[DD-PBE0 on HSE06 geometries] alpha-aluminium oxide, La-La pair (La_Al–La_Al), charge -1, spin 1/2, about C1 symmetry, nucleus: O with 3 Al at 1.81 to 2.01 Å and 1 La at 2.45 Å, 2.45 Å from the atom with the most spin: a_iso(¹⁷O) = -55.8 MHz, axial component of the ¹⁷O hyperfine tensor, (A∥ − A_iso)/2 = -3.57 MHz, eQV_zz/h at the ¹⁷O nucleus = 3.74 MHz, N↑ − N↓ in the atom's Voronoi cell = 0.067 electrons
[r2SCAN on HSE06 geometries] monoclinic zirconium oxide, Ta-Ga pair (Ta_Zr–Ga_Zr), charge +1, spin 1/2, about C1 symmetry, nucleus: Zr with 7 O at 2.04 to 2.30 Å, 2.3 Å from the atom with the most spin (remark: a lower, rearranged state exists; the isotropic part is numerically unsure by about 3 MHz; the isotropic part lacks core polarization; in a test radical the isotropic part was over 25% off the all-electron value): ⁹¹Zr isotropic hyperfine coupling constant = 8.84 MHz
[r2SCAN ΔSCF] monoclinic gallia, substitutional Re impurity at the Ga site, charge +4, on the Ga site with 4 O at 1.84 to 1.87 Å, atom: O with 1 Re at 1.74 Å, 1.7 Å from the defect (remark: such values missed their lab check; less sure, as charge may have moved towards the hole): O 1s binding energy shift with respect to the corresponding site in the pristine bulk = 2.78 eV, O 1s XPS chemical shift vs. the mean of all oxygen sites in the defect-free crystal = 2.88 eV, final-state contribution to the O 1s core-level shift relative to the same site in the perfect crystal = -0.80 eV
[DFT-r2SCAN] V_Si(H)_3 complex in the near-interface region of Si2N2O on Si(001), 3.5 Å into the Si from interface 1 (remark: one site in one model; a nearby site is lower; a lower state of another sort isn't counted; a broken-symmetry spin state; includes a wider rearrangement of the stack; not checked against measurements): binding energy (positive if bound) relative to 3 separate atoms of interstitial H 8.4 Å into the Si (Fermi level at the CBM of Si) = 7.29 eV
[binary-encounter-Bethe (BEB) theory on Hartree-Fock orbitals with an ωB97M-V threshold] gaseous GaCl2(NiPr2), name: dichloro(diisopropylamido)gallium (remark: not checked against measurements): total electron impact ionisation cross-section at 70 eV = 25.8 Å², total electron impact ionisation cross-section at 100 eV = 25.2 Å², total electron impact ionisation cross-section at 200 eV = 20.2 Å², total electron impact ionisation cross-section at 500 eV = 12.0 Å², total electron impact ionisation cross-section at 1000 eV = 7.38 Å²
[DFT-HSE06] zincblende SiGe, substitutional Ni impurity at the Si site, an ordered alloy, in its lowest form at each charge (remark: not checked against measurements): lowest principal value of the defect elastic dipole, q = +1, Fermi energy at the valence-band maximum (expansion positive) = -4.6 eV, second-largest principal value of the elastic dipole tensor Pij at q = +1 with the Fermi level at the valence band edge (positive sign for expansion) = -4.6 eV, maximum eigenvalue of the elastic dipole tensor Pij for q = +1 and EF = E_VBM (positive = expansive) = 2.4 eV
[DFT-r2SCAN] α-quartz germanium oxide, Ge vacancy, net spin 1 μB at charge -1 and 0 μB at charge -2, in a metastable form at charge -1 (remark: one charge is never the lowest (negative U); one vibration describes it poorly; from an extrapolated curve; such barriers missed their lab check, and real ones can be far lower): Marcus electron-capture barrier, q = -1 = 0.01 eV, non-radiative hole-capture barrier by Marcus theory, starting from charge state -2 = 0.10 eV
[optB88-vdW//rev-vdW-DF2] CH3OH adsorbate on NiAl(100), Al-terminated (remark: the same calculation in rev-vdW-DF2 missed its lab check): adsorbate binding energy (negative = attractive) = -1.06 eV, formation energy referenced to gas-phase CH4, H2O and H2 = 0.09 eV